{"compound": "MgGeP2", "space_group": "I-42d", "method": "G0W0@HSE06", "minimum direct G0W0 band gap (HSE06 starting point) [eV]": 2.52, "minimum direct gap minus fundamental gap (G0W0 on HSE06) [eV]": 0.00, "experimental value": "MgGeP2 (sphalerite, F-43m): band gap 2.0 eV"}
{"compound": "ZrNbC₂", "space_group": "No. 166", "method": "r²SCAN", "shear modulus μ [GPa]": 198, "modulus of elasticity [GPa]": 477, "experimental value": "Zr0.5Nb0.5C (alloy, Fm-3m): Young's modulus 451 GPa (before irradiation)"}
{"compound": "LuRuGe", "space_group": "No. 62", "method": "r²SCAN", "E_f [eV/atom]": -0.76}
{"compound": "LiPrSb", "space_group": "Pnma", "system": "(102) surface", "method": "r²SCAN", "electron work function [eV]": 2.77}
{"compound": "BaEr2NiO5", "space_group": "Immm", "method": "r2SCAN+U", "shear modulus μ [GPa]": 81, "modulus of elasticity [GPa]": 206}
{"compound": "rock-salt BaS", "space_group": "Fm-3m", "method": "diffusion Monte Carlo on cohesion (with LDA's fixed nodes)", "E_coh (DMC) [eV/atom]": 4.86, "experimental value": "cohesive energy 918 kJ/mol, or 4.76 eV per atom (heats of formation)"}
{"compound": "Zn3SeS2", "space_group": "Cc", "method": "r2SCAN+rVV10", "E_f [eV/atom]": -0.92}
{"compound": "CdCN2", "space_group": "R-3m", "method": "AFQMC on cohesion (with the RPA's size correction)", "atomisation energy per atom calculated with AFQMC [eV/atom]": 4.522, "correlation fraction of the cohesive energy (E_coh^corr/E_coh) [%]": 44}